First-principles data

Compound; Symmetry; System; expt.; Functional; Remark; Result
Sb₄SeS₂Te₃; P1; -; -; PBE+D3(BJ); -; formation energy -0.18 eV per atom
TiSiGe(001) surface; P2/c; film thickness 4.2 Å; -; revPBE; -; density of states within about 0.2 eV of the Fermi level 0.460 states/eV per atom
ScBiSSeTe; -; isolated sheet; -; DFT (PBEsol); doubtful; ionization potential 5.51 eV
AlBNSb(112̄0) surface; R3m; film thickness 6.8 Å; -; DFT (PBEsol); -; electron affinity 4.05 eV
rock-salt ZnO; Fm-3m; (001) surface, 12.8 Å film; ZnO (P63mc): electron affinity = 4.2 eV (approximate); DFT (PBEsol); -; electron affinity 4.42 eV
TiSi(010) surface; Cmmm; film thickness 8.4 Å; -; DFT (PBE); -; surface energy 1.16 J/m²
LiTi₂O₄; I4₁/amd; -; -; DFT (PBEsol); -; "lattice constant a 5.910 Å; lattice constant c 8.358 Å"
WCu; Cmme; -; -; DFT (PBEsol); -; calculated band gap 0.00 eV
ordered Hg₀.₅Zn₀.₅S; R3m; -; -; r2SCAN meta-GGA; -; volume 22.6 Å³ per atom
Hf₂ZrSe₃Te₃; P3m1; Vac_Hf⁰ center (site 2 of 2), 36-atom host supercell; -; r2SCAN meta-GGA; -; density of states within about 0.4 eV of the Fermi level 0.225 states/eV per atom
Na₄Li₂MnCl₈; I4/mmm; -; -; RPBE; doubtful: it includes the strain energy of another functional's geometry; energy of mixing from Na6MnCl8 and Li6MnCl8 in the Fm-3m structure 21.82 meV/atom
MnP-type PdSi; -; Vac_Pd⁰ center, 32-atom host supercell; -; DFT (PBEsol); -; "mean outward shift of the defect site's first shell of neighbours -0.087 Å; largest shift of a host atom 0.193 Å"
Zn₆S₅Se; P3m1; Seᵢ⁰ center, 36-atom supercell, referenced to the pure elements; -; DFT (PBEsol); doubtful: it includes the strain energy of another functional's geometry; formation energy 2.10 eV
Ti₃VO₈; Cm; -; -; DFT (PBEsol); -; mean distance from Ti to its 5 nearest neighbours 1.916 Å
ordered PtS₀.₅Te₀.₅; R3m; isolated sheet, 2 layers thick; -; optB88-vdW; doubtful; work function 4.67 eV
LiAgH₃(112̄0) surface; R3c; film thickness 7.5 Å; -; DFT (PBE); -; surface energy 0.22 J/m²
CoPtSi2; P21; (001) surface, 9.6 Å film; -; DFT (PBEsol); doubtful: it includes the strain energy of another functional's geometry; surface energy 1.57 J/m²
PdInSn₂(112̄0) surface; P3̄m1; film thickness 6.7 Å; -; DFT (PBEsol); -; calculated band gap 0.00 eV
O3-NaCoO₂(112̄0) surface; -; film thickness 5.9 Å; -; revPBE; -; work function 2.96 eV
Hg₂TeO₄; P2/c; -; -; DFT (PBEsol); -; mean electron effective mass 0.20 electron masses
MnNiTe2; P-3m1; (10-10) surface, 7.0 Å film; -; WC; -; net magnetic moment 0.87 μB per atom
wurtzite InAs; P63mc; -; InAs (F-43m): formation enthalpy = -58.6 kJ/mol (298 K); vdW-DF-cx; doubtful: it includes the strain energy of another functional's geometry; formation energy -0.15 eV per atom
TaP₂; I4/mmm; Bᵢ⁰ center, 27-atom host supercell; -; DFT (PBEsol); -; density of states within about 0.4 eV of the Fermi level 0.378 states/eV per atom
InSbTe₃; R3m; isolated sheet, 1 monolayer; -; PBE+D3(BJ); doubtful; ionization potential 4.78 eV
Hf₂Ti₂C₃N; R3m; B_C center (site 2 of 3), doped with 16.7% boron; -; DFT (PBEsol); -; density of states within about 0.4 eV of the Fermi level 0.220 states/eV per atom
RuCoAl₂; P4/mmm; Al_Ru⁰ center, 32-atom host supercell; -; r2SCAN meta-GGA; -; "mean outward shift of the defect site's first shell of neighbours 0.107 Å; largest shift of a host atom 0.115 Å"
ordered Ge₂.₅Si₀.₅N₄; Pm; S_N center (site 2 of 8), 1 of 16 replaced; -; DFT (PBE); doubtful: it includes the strain energy of another functional's geometry; substitution energy 2.49 eV
ordered Mg₀.₅Zn₀.₅Se(112̄0) surface; P3m1; film thickness 4.1 Å; -; revPBE+D3; -; ionization potential 6.05 eV
ordered Zr₀.₅Ti₀.₅Te₂; P2/m; -; -; DFT-LDA; -; volume 26.7 Å³ per atom
NbS₂; P6₃/mmc; Sᵢ⁰ center, 24-atom simulation cell, S-rich chemical potentials; -; PBE+D3(BJ); -; formation energy 1.25 eV
InGaNSb; R3m; (11-20) surface, 7.8 Å film; -; DFT (PBE); doubtful: it includes the strain energy of another functional's geometry; surface energy 0.23 J/m²
ordered Hf₀.₄Zr₀.₆N; Immm; -; -; r2SCAN meta-GGA; -; calculated band gap 0.00 eV